| formula | space group | functional | remark | result |
|---|---|---|---|---|
| MnIr₃ | P6₃/mmc | r²SCAN | - | maximum local magnetic moment 3.32 Bohr magnetons; saturation magnetisation μ_0M_s 0.00 T; Fermi-level spin polarization magnitude 0.00 %; energy of the lowest non-ferromagnetic order relative to the ferromagnetic state -98 meV per magnetic atom |
| VPd₆Cd | P4/mmm | r²SCAN | - | maximum local magnetic moment 1.34 Bohr magnetons; saturation magnetisation μ_0M_s 0.00 T; Fermi-level spin polarization magnitude 0.00 %; energy of the lowest non-ferromagnetic order relative to the ferromagnetic state -54 meV per magnetic atom |
| In₇RuV₈O₃₂ | C2/m | HSE | the magnetic order is undecided | maximum local magnetic moment 0.64 Bohr magnetons; saturation magnetisation μ_0M_s 0.02 T |
| La₂NpO₆ | C2/m | HSE | the magnetic order is undecided | maximum local magnetic moment 0.92 Bohr magnetons; saturation magnetisation μ_0M_s 0.09 T; energy of the lowest non-ferromagnetic order relative to the ferromagnetic state 0.0 meV per magnetic atom |
| Y₃In | P6₃/mmc | r2SCAN+rVV10 | - | maximum local magnetic moment 0.38 Bohr magnetons; saturation magnetisation μ_0M_s 0.18 T; Fermi-level spin polarization magnitude 61 %; energy of the lowest non-ferromagnetic order relative to the ferromagnetic state 12 meV per magnetic atom |
| Y₃ScO | Pm3̄m | r²SCAN | - | maximum local magnetic moment 0.84 Bohr magnetons; saturation magnetisation μ_0M_s 0.00 T; Fermi-level spin polarization magnitude 0.00 %; energy of the lowest non-ferromagnetic order relative to the ferromagnetic state -62 meV per magnetic atom |
| Mg₁₅PtS₁₆ | Im3̄m | r2SCANh | - | maximum local magnetic moment 1.04 Bohr magnetons; saturation magnetisation μ_0M_s 0.00 T |
| La₂MoO₅ | P4/m | r2SCAN+U | - | maximum local magnetic moment 0.83 Bohr magnetons; saturation magnetisation μ_0M_s 0.00 T; energy of the lowest non-ferromagnetic order relative to the ferromagnetic state -30 meV per magnetic atom |
| MnSi₂Se₄ | R3̄m | r2SCAN+rVV10 | - | maximum local magnetic moment 4.06 Bohr magnetons; saturation magnetisation μ_0M_s 0.00 T; Fermi-level spin polarization magnitude 0.00 %; energy of the lowest non-ferromagnetic order relative to the ferromagnetic state -18 meV per magnetic atom |
| CuTiF₆ | P1̄ | r2SCAN+U+rVV10 | - | maximum local magnetic moment 0.83 Bohr magnetons; saturation magnetisation μ_0M_s 0.00 T; energy of the lowest non-ferromagnetic order relative to the ferromagnetic state -1 meV per magnetic atom |
| Ti7Nb(CO3)16 | P-1 | r²SCAN | the magnetic order is undecided | maximum local magnetic moment 0.06 Bohr magnetons; saturation magnetisation μ_0M_s 0.01 T; Fermi-level spin polarization magnitude 30 % |
| CeCu₄Al₂ | I4/mmm | r²SCAN | - | maximum local magnetic moment 0.72 Bohr magnetons; saturation magnetisation μ_0M_s 0.00 T; Fermi-level spin polarization magnitude 0.00 % |
| Sc3CrO6 | R-3 | r²SCAN | the magnetic order is undecided | maximum local magnetic moment 2.43 Bohr magnetons; saturation magnetisation μ_0M_s 0.31 T; energy of the lowest non-ferromagnetic order relative to the ferromagnetic state -4 meV per magnetic atom |
| Ti5Ir | C2/m | r²SCAN | the magnetic order is undecided | maximum local magnetic moment 0.28 Bohr magnetons; saturation magnetisation μ_0M_s 0.00 T; Fermi-level spin polarization magnitude 0.00 %; energy of the lowest non-ferromagnetic order relative to the ferromagnetic state -4 meV per magnetic atom |
| LiMg24Ni7O32 | P4/mmm | r2SCAN+U | - | maximum local magnetic moment 1.65 Bohr magnetons; saturation magnetisation μ_0M_s 0.02 T; energy of the lowest non-ferromagnetic order relative to the ferromagnetic state -64 meV per magnetic atom |
| Ti₇NbS₂₄ | Cm | r2SCAN+rVV10 | the magnetic order is undecided | maximum local magnetic moment 0.26 Bohr magnetons; saturation magnetisation μ_0M_s 0.01 T; energy of the lowest non-ferromagnetic order relative to the ferromagnetic state -5 meV per magnetic atom |
| LiAg₇Cr₈Hf₈S₃₂ | Fmm2 | r²SCAN | - | maximum local magnetic moment 2.79 Bohr magnetons; saturation magnetisation μ_0M_s 0.00 T; energy of the lowest non-ferromagnetic order relative to the ferromagnetic state -8 meV per magnetic atom |
| YIn₁₁Mo₁₂O₄₈ | Cmmm | r2SCAN+U | the magnetic order is undecided | maximum local magnetic moment 0.56 Bohr magnetons; saturation magnetisation μ_0M_s 0.08 T |
| Mn₂FeB₂ | Cmmm | r²SCAN | - | maximum local magnetic moment 2.57 Bohr magnetons; saturation magnetisation μ_0M_s 1.72 T; Fermi-level spin polarization magnitude 5 %; energy of the lowest non-ferromagnetic order relative to the ferromagnetic state 31 meV per magnetic atom |
| ZrFe5Si3 | P63/m | r²SCAN | the magnetic order is undecided | maximum local magnetic moment 2.70 Bohr magnetons; saturation magnetisation μ_0M_s 1.05 T; Fermi-level spin polarization magnitude 28 %; energy of the lowest non-ferromagnetic order relative to the ferromagnetic state 3 meV per magnetic atom |
| Fe31Ge | Fm-3m | r²SCAN | - | maximum local magnetic moment 2.82 Bohr magnetons; saturation magnetisation μ_0M_s 2.50 T; Fermi-level spin polarization magnitude 63 %; energy of the lowest non-ferromagnetic order relative to the ferromagnetic state 80 meV per magnetic atom |
| FePt₇N₁₆ | R3̄ | r²SCAN | - | maximum local magnetic moment 1.98 Bohr magnetons; saturation magnetisation μ_0M_s 0.00 T; energy of the lowest non-ferromagnetic order relative to the ferromagnetic state -12 meV per magnetic atom |
| Fe₂CoAl | Immm | r²SCAN | - | maximum local magnetic moment 2.70 Bohr magnetons; saturation magnetisation μ_0M_s 1.58 T; Fermi-level spin polarization magnitude 40 %; energy of the lowest non-ferromagnetic order relative to the ferromagnetic state 97 meV per magnetic atom |
| Ba₇CrTi₂₀O₃₆ | P1 | r2SCAN+U | the magnetic order is undecided | maximum local magnetic moment 3.00 Bohr magnetons; saturation magnetisation μ_0M_s 0.00 T; energy of the lowest non-ferromagnetic order relative to the ferromagnetic state -16 meV per magnetic atom |